Calculated properties

crystal & space group & case & functional & single-axis r.m.s. atomic displacement √⟨u²⟩ of Cu at T = 298 K (r2SCAN meta-GGA) [Å] \\
\hline
thiospinel CuTi2S4 & Fd-3m & element: Cu & r2SCAN, harmonic & 0.096 \\